## wurtzite GaN, complex formed by a Mn-on-Ga substitution and a F interstitial defect (Mn_Ga–F_i), charge +2, spin 1/2, about Cs symmetry, nucleus: Mn with 4 N at 1.56 to 1.90 Å, part of the defect and with the most spin
HSE06 results
remark: transition-metal guests' couplings missed their lab check; may be spin-contaminated; the orbital term is left out, and may be large
isotropic ⁵⁵Mn HFC a_iso: -47.1 MHz
A_aniso(⁵⁵Mn) (A∥ = A_iso + 2A_aniso): -93.1 MHz